crystal & space group & case & theory & remark & result \\
\hline
diamond cubic Si & Fd$\bar{3}$m, no. 227 & Vac$_{\mathrm{Si}}$-H$_{\mathrm{i}}$ associate, charge 0, spin 1/2, about Cs symmetry, nucleus: Si with 4 Si at 2.36 Å, 5.9 Å from the atom with the most spin, mean of 2 alike & hybrid DFT (HSE06) & the isotropic part lacks core polarization & principal ²⁹Si hyperfine value (smallest in size) -9.81 MHz; principal ²⁹Si hyperfine value (middle in size) -10.2 MHz; principal ²⁹Si hyperfine value (largest in size) -16.0 MHz \\
InGaZnO$_{4}$ in the amorphous state & - & O atom (bonded to 1 In, 1 Ga and 2 Zn; 3.43 Å from the defect) at an O vacancy (charge +2; the missing O was bonded to 1 Ga and 3 Zn; nearest metals Zn at 2.1 Å, Zn at 2.6 Å, Zn at 2.7 Å, Ga at 2.9 Å and In at 3.5 Å) & DFT (r2SCAN) & not checked against measurements; a learned potential made the glass; without the cell's charged background, about 0.2 eV higher per unit of positive charge; with the core hole its sign may differ & initial-state O 1s binding-energy shift (relative to its element's mean in the defect-free film) 0.77 eV; initial-state O 1s binding-energy shift (relative to the same atom without the defect) 0.06 eV \\
F/SiO$_{2}$(0001) (α-quartz, F coverage 9.7 nm⁻²) & - & etch step (*O)2SiF2 + FNO(g) → (*O)SiF3 + *ONO (FNO breaking the Si-O back bond), in-plane cell area of 1.44 nm² & r2SCAN+rVV10 & this method missed its lab check on barriers; a lower path may exist & activation barrier (from the adsorbed state) 0.64 eV; transition-state energy (relative to the separated reactants) 0.39 eV; reverse barrier 0.27 eV; overall barrier (largest rise from any state to a later one) 0.64 eV \\
gas-phase dissociative ionization e⁻ + Ti(NHMe)4 → Ti(NHMe)3⁺ + NHMe + 2 e⁻ & - & - & B2GP-PLYP-D3(BJ)//ωB97X-D3(BJ) & not checked against measurements & thermochemical threshold energy at 0 K 9.26 eV \\
tetragonal tungsten silicide (W$_{5}$Si$_{3}$) & I4/mcm, no. 140 & - & DFT (PBEsol) & not checked against measurements & Schottky defect formation energy per formula unit (defects far apart) 5.56 eV; antisite pair formation energy (defects far apart) 2.09 eV; W Frenkel pair formation energy (defects far apart) 6.49 eV; Si Frenkel pair formation energy (defects far apart) 6.10 eV \\
pristine TiN(100) & - & reaction Ru(EtCp)(dmpd) → Ru(EtCp)* + dmpd* (Ru(EtCp)(dmpd) = (2,4-dimethylpentadienyl)(ethylcyclopentadienyl)ruthenium) at a full inhibitor layer of bis(dimethylamino)dimethylsilane (bound by SiMe2(NMe2)2 → SiC4H12N* + C2H6N*; 1.1 per nm²), less one molecule per cell,, supercell area of 1.78 nm² & r2SCAN+rVV10 & not checked against measurements; from a constrained structure, not a true saddle & transition-state energy (relative to the separated reactants) 1.25 eV; shift of the transition-state energy by the inhibitor (inhibited less uninhibited surface, each at its best site) 1.16 eV \\
a-Si$_{3}$N$_{4}$ with an areal density of 4.3 per nm² for NH$_{2}$ and 4.3 per nm² for NH & - & reaction N-H* + Ru(acac)3 → N-Ru(acac)2* + Hacac (Ru(acac)3 = tris(acetylacetonato)ruthenium) at a full inhibitor layer of acetic acid (bound by AcOH + NH2* → C2H3O2* + NH3; 4.3 per nm²), less one molecule per cell,, supercell area of 1.16 nm² & HSE06-D3(BJ)//r2SCAN+rVV10 & not checked against measurements; its edge-sharing tetrahedra may be unusually reactive; one patch of a glass that a learned potential made; the slab has a lower form & reaction energy (from the separated reactants to the separated products) 0.75 eV \\
amorphous HfO$_{2}$ surface bearing 6.7 OH groups per nm² & - & reaction MoO2Cl2 → MoO2Cl* + Cl* at a full inhibitor layer of butylphosphonic acid (bound by BuPO3H2 + OH* → PC4H10O3* + H2O; 3.3 per nm²), supercell area of 1.19 nm² & HSE06-D3(BJ)//r2SCAN+rVV10 & not checked against measurements; one patch of a glass that a learned potential made & reaction energy (from the separated reactants to the adsorbed products) -1.00 eV \\
ZB InP & - & Pd$_{\mathrm{In}}$ & hybrid DFT (HSE06) & less sure for a partly filled d or f shell; a charge may not be stable & transition level above valence band (-1/-2) 1.25 eV; transition level below conduction band (-1/-2) 0.17 eV \\
one Na atom on free-standing monolayer h-BN with a six-atom hole (one ring) whose 6 rim atoms each carry one H & - & where it lands & r2SCAN+rVV10 & this method missed its lab check & distance from the sheet's mid-plane 3.14 Å \\
formation of N* and O* from NO* on the Si-terminated IrSi(011) slab (bulk lattice parameters b < a < c) & - & - & RPBE//rev-vdW-DF2 & - & activation barrier from the adsorbed reactant 0.44 eV \\
adlayer of N(CH$_{3}$)$_{2}$ on the Si termination of Mo$_{3}$Si(110) & - & A = 1.35 nm² & r2SCAN+rVV10//rev-vdW-DF2 & not checked against measurements; a forced packing, past saturation & mean formation energy per adsorbate (6.7 per nm², against CH4(g), NH3(g) and H2(g)) 2.13 eV; mean formation energy per adsorbate (7.4 per nm², against CH4(g), NH3(g) and H2(g)) 2.51 eV \\
the gas-phase dissociative ionization e⁻ + MoOCl(OMe) → MoCl(OMe) + O⁺ + 2 e⁻ & - & - & r2SCAN-D4//ωB97X-D3(BJ) & not checked against measurements & thermochemical threshold energy at 0 K 20.51 eV \\
O adatom on free-standing monolayer 2H-MoSe$_{2}$ & - & - & hybrid DFT (HSE06) & the defect holds the carrier little better than the perfect sheet does; the same atoms are lower as another defect; such values missed their lab check & transition level above valence band (0/-1) 2.15 eV; transition level below conduction band (0/-1) -0.17 eV; transition level relative to the vacuum level (0/-1) -3.58 eV \\
ZrO$_{2}$ + 3.12 at.% Mg (cation basis), orthorhombic Pbca, antipolar, with 1.56% of O sites empty to balance the dopant charge & - & epitaxial constraint: polar phase (111), biaxial strain 0%, orientation of lowest energy for this phase, 1 SQS, Zr$_{31}$MgO$_{63}$ & r2SCAN+rVV10 & - & effective coordination number of Mg 5.9; mean bond length of Mg 2.136 Å; effective coordination number of Zr 6.7; mean bond length of Zr 2.148 Å; effective coordination number of O 3.4; mean bond length of O 2.147 Å \\
amorphous Al2O3 with 7.2 OH per nm² & - & WF6 adsorbed on a full inhibitor layer of bis(dimethylamino)dimethylsilane (bound by SiMe2(NMe2)2 + H* → SiC4H12N* + C2H7N; 1.8 per nm²), less one molecule per cell,, 1.11 nm² cell & transition-state theory on optB88-vdW//r2SCAN+rVV10 & not checked against measurements; one patch of a glass that a learned potential made; the slab has a lower form; with estimated vibrations & Arrhenius activation energy of molecular desorption (400 °C) 0.86 eV; log10 of the rate constant of molecular desorption in s⁻¹ (250 °C) 9.4; log10 of the rate constant of molecular desorption in s⁻¹ (400 °C) 11.2; log10 of the rate constant of molecular desorption in s⁻¹ (550 °C) 12.4 \\
gas-phase dissociative ionization e⁻ + VEtCl3 → VCl3 + C2H5⁺ + 2 e⁻ & - & - & ωB97M-V//ωB97X-D3(BJ) & not checked against measurements & thermochemical threshold energy at 0 K 9.58 eV \\
gaseous BCl2(OPh) & - & name: dichloro(phenoxy)borane & ωB97M-V without VV10//ωB97X-D3(BJ) & not checked against measurements & mean static electronic polarizability 16.8 Å³ \\
gas-phase dissociative electron attachment e⁻ + Se(SiMe3) → Se⁻ + SiMe3 & - & - & CCSD(T)//ωB97X-D3(BJ) & not checked against measurements & thermochemical threshold energy at 0 K 1.44 eV \\
uncovered (110) face of tungsten & - & adsorbed product of the step MoCl4* → MoCl3* + Cl* (earlier: MoCl5 dissociates at its bond to Cl), coverage = 0.88/nm2 & r2SCAN on r2SCAN+rVV10 geometries & the product may have lower forms & work function with the adsorbate 4.36 eV \\
Rh & Fm-3m & Sn on Rh's site next to a vacancy of Rh, in the lowest form on its migration path & RPBE & the same calculation in PBEsol missed its lab check & relaxation volume 0.9 Å³ \\
dissociation of adsorbed CCNH$_{2}$ into adsorbed CCNH and H on the Ni/Si-terminated NiSi(111) surface & - & - & harmonic transition-state theory on RPBE//rev-vdW-DF2 & - & log10 of the forward rate constant in s⁻¹ (200 °C) 3.2; log10 of the forward rate constant in s⁻¹ (300 °C) 4.9; log10 of the forward rate constant in s⁻¹ (400 °C) 6.1; log10 of the backward rate constant in s⁻¹ (300 °C, per site at unit coverages) 2.5 \\
polar orthorhombic (Pca21) ZrO2 with Gd on 12.5% of the cation sites, Si on 6.25% of the cation sites and compensating vacancies on 3.12% of the O sites & - & stress-free, one quasi-random Zr26Gd4Si2O62 cell & DFT (PBEsol) & the polar phase is strongly distorted & mean static permittivity (at fixed strain) 35.9; static permittivity along the long axis a (at fixed strain) 23.8; static permittivity along b (at fixed strain) 30.6; static permittivity along the polar axis c (at fixed strain) 53.3 \\
adsorbed cyclo-CCHCH(O)CHCH on the (321) surface of molybdenum & - & - & r2SCAN+rVV10//rev-vdW-DF2 & the same calculation in rev-vdW-DF2 missed its lab check & formation energy (against H2O(g), CH4(g) and H2(g)) 4.32 eV \\